DFT results

[r2SCAN+U] KCuFe(PO4)2 [P21/c, monoclinic]: mean Bader charge (K) = 0.89 e, mean Bader charge (Cu) = 1.26 e, mean Bader charge (Fe) = 2.07 e, mean Bader charge (P) = 3.88 e, mean Bader charge (O) = -1.50 e